Q: What does r²SCAN on HSE06 geometries give for a vacancy–In defect pair (Va_{Ge}–In_{Ge}) in germanium (at the measured lattice, charge 0, spin 1/2, about C2h symmetry, nucleus: Ge with 3 Ge at 2.46 to 2.50 Å and 1 In at 2.87 Å, with the most spin, mean of 2 alike) (remark: probably depends on the cell's size; sensitive to the k-mesh; rough, as it's sensitive to the k-mesh; the isotropic part lacks core polarization)?
A: The isotropic component of the germanium-73 hyperfine tensor is -81.3 MHz and the ⁷³Ge dipolar hyperfine constant T (A∥ = a_iso + 2T) is -6.37 MHz.